Formula; Space group; Method; Result
trigonal ordered NaNbSe0.5S1.5; #156; HSE06; "computed Eg (direct) 1.39 eV; computed electronic band gap Eg with SOC included 1.07 eV"
monoclinic C2H3ClCu2N4S; #15; HSE06; "computed Eg (direct) 3.88 eV; computed electronic band gap Eg with SOC included 3.80 eV"
monoclinic C17H20O; #9; r2SCAN+rVV10; computed Eg (direct) 3.64 eV
double perovskite NaBa2IO6; -; HSE06; "computed Eg (direct) 4.39 eV; computed electronic band gap Eg with SOC included 4.39 eV; computed smallest direct gap including spin–orbit coupling (SOC) 4.39 eV"